DFT results

1. gas-phase reaction MoF5Cl → MoF5 + Cl: a collision-limit estimate on r2SCAN-D4//PBE0-D3(BJ) (remark: not checked against measurements) common logarithm of an upper bound on the high-pressure-limit rate constant in s⁻¹ at 200 °C -9.7, common logarithm of an upper bound on the high-pressure-limit rate constant in s⁻¹ at 300 °C -4.9, common logarithm of an upper bound on the high-pressure-limit rate constant in s⁻¹ at 400 °C -1.6
2. the gas-phase reaction InH2(NHMe) → InH2 + NHMe: a collision-limit estimate on CCSD(T)//PBE0-D3(BJ) (remark: not checked against measurements) common logarithm of an upper bound on the high-pressure-limit rate constant in s⁻¹ at 200 °C -14.4, common logarithm of an upper bound on the high-pressure-limit rate constant in s⁻¹ at 300 °C -8.7, common logarithm of an upper bound on the high-pressure-limit rate constant in s⁻¹ at 400 °C -4.8
3. gas-phase reaction YCp2Br → YCp2 + Br: a collision-limit estimate on PBE0-D3(BJ) (remark: not checked against measurements) common logarithm of an upper bound on the high-pressure-limit rate constant in s⁻¹ at 200 °C -34.1, common logarithm of an upper bound on the high-pressure-limit rate constant in s⁻¹ at 300 °C -25.0, common logarithm of an upper bound on the high-pressure-limit rate constant in s⁻¹ at 400 °C -18.6
4. the gas-phase reaction Sn(NMe2)3 → Sn(NMe2)2 + NMe2: a collision-limit estimate on ωB97M-V//PBE0-D3(BJ) (remark: not checked against measurements) common logarithm of an upper bound on the high-pressure-limit rate constant in s⁻¹ at 200 °C 10.7, common logarithm of an upper bound on the high-pressure-limit rate constant in s⁻¹ at 300 °C 12.2
5. gas-phase reaction AlEt3 → AlEt2 + Et: a collision-limit estimate on CCSD(T)//PBE0-D3(BJ) (remark: not checked against measurements) common logarithm of an upper bound on the high-pressure-limit rate constant in s⁻¹ at 200 °C -15.5, common logarithm of an upper bound on the high-pressure-limit rate constant in s⁻¹ at 300 °C -9.3, common logarithm of an upper bound on the high-pressure-limit rate constant in s⁻¹ at 400 °C -5.0
6. gas-phase reaction CoCp(vtms)(CO) → CoCp(CO) + SiMe3(vinyl), vtms: vinyltrimethylsilane: a collision-limit estimate on PBE0-D3(BJ) (remark: not checked against measurements) common logarithm of an upper bound on the high-pressure-limit rate constant in s⁻¹ at 200 °C 10.6, common logarithm of an upper bound on the high-pressure-limit rate constant in s⁻¹ at 300 °C 12.4
7. gas-phase reaction MoCl5(NCMe) → MoCl5 + MeCN, NCMe: acetonitrile: a collision-limit estimate on CCSD(T)//PBE0-D3(BJ) (remark: not checked against measurements) common logarithm of an upper bound on the high-pressure-limit rate constant in s⁻¹ at 200 °C 11.1, common logarithm of an upper bound on the high-pressure-limit rate constant in s⁻¹ at 300 °C 12.3, common logarithm of an upper bound on the high-pressure-limit rate constant in s⁻¹ at 400 °C 13.1
8. gas-phase reaction MoF5(OH) → MoF5 + OH: a collision-limit estimate on PBE0-D3(BJ) (remark: not checked against measurements) common logarithm of an upper bound on the high-pressure-limit rate constant in s⁻¹ at 200 °C -11.4, common logarithm of an upper bound on the high-pressure-limit rate constant in s⁻¹ at 300 °C -6.2, common logarithm of an upper bound on the high-pressure-limit rate constant in s⁻¹ at 400 °C -2.6
9. gas-phase reaction AlMe3(py) → AlMe3 + pyridine, py: pyridine: a collision-limit estimate on r2SCAN-D4//PBE0-D3(BJ) (remark: not checked against measurements) common logarithm of an upper bound on the high-pressure-limit rate constant in s⁻¹ at 200 °C 6.1, common logarithm of an upper bound on the high-pressure-limit rate constant in s⁻¹ at 300 °C 8.2, common logarithm of an upper bound on the high-pressure-limit rate constant in s⁻¹ at 400 °C 9.6
10. gas-phase reaction W(NMe2)6 → W(NMe2)5 + NMe2: a collision-limit estimate on PBE0-D3(BJ) (remark: not checked against measurements) common logarithm of an upper bound on the high-pressure-limit rate constant in s⁻¹ at 200 °C -2.5, common logarithm of an upper bound on the high-pressure-limit rate constant in s⁻¹ at 300 °C 1.7, common logarithm of an upper bound on the high-pressure-limit rate constant in s⁻¹ at 400 °C 4.6
11. gas-phase reaction TiCl3(OMe) → TiCl3 + OMe: a collision-limit estimate on PBE0-D3(BJ) (remark: not checked against measurements) common logarithm of an upper bound on the high-pressure-limit rate constant in s⁻¹ at 200 °C -22.5, common logarithm of an upper bound on the high-pressure-limit rate constant in s⁻¹ at 300 °C -15.3, common logarithm of an upper bound on the high-pressure-limit rate constant in s⁻¹ at 400 °C -10.3
12. gas-phase reaction Bi(SH)3 → Bi(SH)2 + SH: a collision-limit estimate on CCSD(T)//PBE0-D3(BJ) (remark: not checked against measurements) common logarithm of an upper bound on the high-pressure-limit rate constant in s⁻¹ at 200 °C -6.9, common logarithm of an upper bound on the high-pressure-limit rate constant in s⁻¹ at 300 °C -2.7, common logarithm of an upper bound on the high-pressure-limit rate constant in s⁻¹ at 400 °C 0.3
13. gas-phase reaction TaCl4(SMe) → TaCl4 + SMe: a collision-limit estimate on PBE0-D3(BJ) (remark: not checked against measurements) common logarithm of an upper bound on the high-pressure-limit rate constant in s⁻¹ at 200 °C -10.1, common logarithm of an upper bound on the high-pressure-limit rate constant in s⁻¹ at 300 °C -5.1, common logarithm of an upper bound on the high-pressure-limit rate constant in s⁻¹ at 400 °C -1.6
14. gas-phase reaction CrF → Cr + F: a collision-limit estimate on CCSD(T)//PBE0-D3(BJ) (remark: not checked against measurements; a large T1 diagnostic) common logarithm of an upper bound on the high-pressure-limit rate constant in s⁻¹ at 200 °C -38.6, common logarithm of an upper bound on the high-pressure-limit rate constant in s⁻¹ at 300 °C -29.3, common logarithm of an upper bound on the high-pressure-limit rate constant in s⁻¹ at 400 °C -22.7
15. gas-phase reaction WF5 → WF4 + F: a collision-limit estimate on ωB97M(2)//PBE0-D3(BJ) (remark: not checked against measurements) common logarithm of an upper bound on the high-pressure-limit rate constant in s⁻¹ at 200 °C -32.4, common logarithm of an upper bound on the high-pressure-limit rate constant in s⁻¹ at 300 °C -23.9, common logarithm of an upper bound on the high-pressure-limit rate constant in s⁻¹ at 400 °C -18.0
16. the gas-phase reaction Mo(iBu)F5 → MoF5 + iBu: a collision-limit estimate on ωB97M-V//PBE0-D3(BJ) (remark: not checked against measurements) common logarithm of an upper bound on the high-pressure-limit rate constant in s⁻¹ at 200 °C 9.9, common logarithm of an upper bound on the high-pressure-limit rate constant in s⁻¹ at 300 °C 11.8, common logarithm of an upper bound on the high-pressure-limit rate constant in s⁻¹ at 400 °C 13.1
17. gas-phase reaction ZnHBr → ZnH + Br: a collision-limit estimate on ωB97M-V//PBE0-D3(BJ) (remark: not checked against measurements) common logarithm of an upper bound on the high-pressure-limit rate constant in s⁻¹ at 200 °C -27.0, common logarithm of an upper bound on the high-pressure-limit rate constant in s⁻¹ at 300 °C -19.5, common logarithm of an upper bound on the high-pressure-limit rate constant in s⁻¹ at 400 °C -14.3
18. gas-phase reaction CdI2 → CdI + I: a collision-limit estimate on ωB97M-V//PBE0-D3(BJ) (remark: not checked against measurements) common logarithm of an upper bound on the high-pressure-limit rate constant in s⁻¹ at 200 °C -13.5, common logarithm of an upper bound on the high-pressure-limit rate constant in s⁻¹ at 300 °C -8.1, common logarithm of an upper bound on the high-pressure-limit rate constant in s⁻¹ at 400 °C -4.4
19. gas-phase reaction CBr3 → CBr2 + Br: a collision-limit estimate on CCSD(T)//PBE0-D3(BJ) (remark: not checked against measurements) common logarithm of an upper bound on the high-pressure-limit rate constant in s⁻¹ at 200 °C -7.6, common logarithm of an upper bound on the high-pressure-limit rate constant in s⁻¹ at 300 °C -3.5, common logarithm of an upper bound on the high-pressure-limit rate constant in s⁻¹ at 400 °C -0.5
20. gas-phase reaction MoCl(NH2)4 → MoCl(NH2)3 + NH2: a collision-limit estimate on PBE0-D3(BJ) (remark: not checked against measurements; a ground state's spin is unsure) common logarithm of an upper bound on the high-pressure-limit rate constant in s⁻¹ at 200 °C -9.5, common logarithm of an upper bound on the high-pressure-limit rate constant in s⁻¹ at 300 °C -4.5, common logarithm of an upper bound on the high-pressure-limit rate constant in s⁻¹ at 400 °C -1.1
21. the gas-phase reaction Bi(nPr)Cl2 → BiCl2 + nPr: a collision-limit estimate on r2SCAN-D4//PBE0-D3(BJ) (remark: not checked against measurements) common logarithm of an upper bound on the high-pressure-limit rate constant in s⁻¹ at 200 °C -0.5, common logarithm of an upper bound on the high-pressure-limit rate constant in s⁻¹ at 300 °C 3.0, common logarithm of an upper bound on the high-pressure-limit rate constant in s⁻¹ at 400 °C 5.5
22. gas-phase reaction AuMe(vtms) → AuMe + SiMe3(vinyl), vtms: vinyltrimethylsilane: a collision-limit estimate on CCSD(T)//PBE0-D3(BJ) (remark: not checked against measurements) common logarithm of an upper bound on the high-pressure-limit rate constant in s⁻¹ at 200 °C 4.4, common logarithm of an upper bound on the high-pressure-limit rate constant in s⁻¹ at 300 °C 6.8, common logarithm of an upper bound on the high-pressure-limit rate constant in s⁻¹ at 400 °C 8.4
23. the gas-phase reaction Zr(NiPr2)4 → Zr(NiPr2)3 + NiPr2: a collision-limit estimate on r2SCAN-D4//PBE0-D3(BJ) (remark: not checked against measurements; the functionals disagree widely) common logarithm of an upper bound on the high-pressure-limit rate constant in s⁻¹ at 200 °C -10.6, common logarithm of an upper bound on the high-pressure-limit rate constant in s⁻¹ at 300 °C -5.0, common logarithm of an upper bound on the high-pressure-limit rate constant in s⁻¹ at 400 °C -1.0
24. the gas-phase reaction SnH3(OMe) → SnH3 + OMe: a collision-limit estimate on r2SCAN-D4//PBE0-D3(BJ) (remark: not checked against measurements) common logarithm of an upper bound on the high-pressure-limit rate constant in s⁻¹ at 200 °C -14.8, common logarithm of an upper bound on the high-pressure-limit rate constant in s⁻¹ at 300 °C -9.1, common logarithm of an upper bound on the high-pressure-limit rate constant in s⁻¹ at 400 °C -5.1
25. gas-phase reaction Sr(NMe2)2 → Sr(NMe2) + NMe2: a collision-limit estimate on r2SCAN-D4//PBE0-D3(BJ) (remark: not checked against measurements) common logarithm of an upper bound on the high-pressure-limit rate constant in s⁻¹ at 200 °C -6.3, common logarithm of an upper bound on the high-pressure-limit rate constant in s⁻¹ at 300 °C -1.9, common logarithm of an upper bound on the high-pressure-limit rate constant in s⁻¹ at 400 °C 1.2
26. gas-phase reaction HfMe4 → HfMe3 + Me: a collision-limit estimate on PBE0-D3(BJ) (remark: not checked against measurements) common logarithm of an upper bound on the high-pressure-limit rate constant in s⁻¹ at 200 °C -18.1, common logarithm of an upper bound on the high-pressure-limit rate constant in s⁻¹ at 300 °C -11.7, common logarithm of an upper bound on the high-pressure-limit rate constant in s⁻¹ at 400 °C -7.2
27. gas-phase reaction Ge(vinyl)Cl3 → GeCl3 + vinyl: a collision-limit estimate on ωB97M-V//PBE0-D3(BJ) (remark: not checked against measurements) common logarithm of an upper bound on the high-pressure-limit rate constant in s⁻¹ at 200 °C -19.5, common logarithm of an upper bound on the high-pressure-limit rate constant in s⁻¹ at 300 °C -12.8, common logarithm of an upper bound on the high-pressure-limit rate constant in s⁻¹ at 400 °C -8.0
28. the gas-phase reaction SiCl3(NEtMe) → SiCl2(NEtMe) + Cl: a collision-limit estimate on r2SCAN-D4//PBE0-D3(BJ) (remark: not checked against measurements) common logarithm of an upper bound on the high-pressure-limit rate constant in s⁻¹ at 200 °C -31.9, common logarithm of an upper bound on the high-pressure-limit rate constant in s⁻¹ at 300 °C -23.3, common logarithm of an upper bound on the high-pressure-limit rate constant in s⁻¹ at 400 °C -17.3
29. gas-phase reaction AsBr2 → AsBr + Br: a collision-limit estimate on CCSD(T)//PBE0-D3(BJ) (remark: not checked against measurements) common logarithm of an upper bound on the high-pressure-limit rate constant in s⁻¹ at 200 °C -11.2, common logarithm of an upper bound on the high-pressure-limit rate constant in s⁻¹ at 300 °C -6.5, common logarithm of an upper bound on the high-pressure-limit rate constant in s⁻¹ at 400 °C -3.2
30. gas-phase reaction SiMe3(vinyl) → SiMe3 + vinyl: a collision-limit estimate on ωB97M(2)//PBE0-D3(BJ) (remark: not checked against measurements) common logarithm of an upper bound on the high-pressure-limit rate constant in s⁻¹ at 200 °C -27.8, common logarithm of an upper bound on the high-pressure-limit rate constant in s⁻¹ at 300 °C -19.7, common logarithm of an upper bound on the high-pressure-limit rate constant in s⁻¹ at 400 °C -13.9
31. gas-phase reaction ScCp2(NHMe) → ScCp2 + NHMe: a collision-limit estimate on ωB97M-V//PBE0-D3(BJ) (remark: not checked against measurements) common logarithm of an upper bound on the high-pressure-limit rate constant in s⁻¹ at 200 °C -18.6, common logarithm of an upper bound on the high-pressure-limit rate constant in s⁻¹ at 300 °C -11.9, common logarithm of an upper bound on the high-pressure-limit rate constant in s⁻¹ at 400 °C -7.2
32. the gas-phase reaction Ni(PF3)3 → Ni(PF3)2 + PF3: a collision-limit estimate on PBE0-D3(BJ) (remark: not checked against measurements) common logarithm of an upper bound on the high-pressure-limit rate constant in s⁻¹ at 200 °C 0.8, common logarithm of an upper bound on the high-pressure-limit rate constant in s⁻¹ at 300 °C 3.8, common logarithm of an upper bound on the high-pressure-limit rate constant in s⁻¹ at 400 °C 5.8